formula  symmetry  functional  remark  mixing energy relative to CdZnSn$_{2}$O$_{6}$ and CdZnGe$_{2}$O$_{6}$ in the R3 structure [meV per atom]
CdZnSnGeO$_{6}$  #146  HSE06  doubtful: it includes the strain energy of another functional's geometry  5.210